Calculated properties

At the r2SCAN+SOC level, CdCuOS [P4/nmm] (biaxial ε∥ = -1.5%, (100) plane) shows a volume per atom of 15.9 Å^3/atom. At the r2SCAN level, Ag4Zn2Si2Se3S5 [P1] (+4.5% uniaxial strain along [100], other dimensions held) shows a lowest zone-center optical phonon frequency (negative if imaginary) of 33.78 cm-1, a ⟨ε∞⟩ of 6.137 and an isotropically averaged refractive index n(λ → ∞) of 2.477. At the PET-MAD-S 1.6 (machine-learned potential) level, Cu6SnWSe7S [R3m] shows an isotropic aggregate VS of 1.872 km/s and a Debye temperature derived from elastic moduli of 223.1 K. At the HSE06 level, KYSSe [R3m] shows a ΔEf of -2.05 eV per atom. According to PBEsol, Mg2CdZnS4 [I-42m] has a ΔEf of -1.07 eV per atom. According to LDA, lanthanum fluoroselenide [P-6m2] (remark: doubtful) has a ⟨ε∞⟩ of 6.749 and an isotropically averaged refractive index n(λ → ∞) of 2.598. At the PBEsol+SOC level, magnesium methanide [Fm-3m] shows a ΔEf of 0.23 eV per atom. According to r2SCAN, K2PbSnP2 [P3m1] has a direction-averaged hole mass mh (harmonic mean) of 0.465 mₑ. According to LDA, B3N2Sb [P-4m2] has a volume per atom of 9.3 Å^3/atom. At the r2SCAN level, CdMg2Te3 [Cc] shows a volumetric mass density of 4.394 g/cc, an avg. NN distance rNN of 2.804 angstrom, a lattice parameter a of 7.954 angstrom, a cell parameter along the b axis of 13.78 angstrom, a c lattice constant of 7.961 angstrom and an interaxial angle β in the conventional cell of 109.5 °. According to r2SCAN, LiCa4Al3N6 [Im-3m] has a ΔEf of -0.57 eV per atom. At the PBEsol level, MgCrCl6 [R-3] (remark: without LO-TO splitting) shows a highest phonon wavenumber at q = 0 (without LO–TO splitting) of 321 cm-1.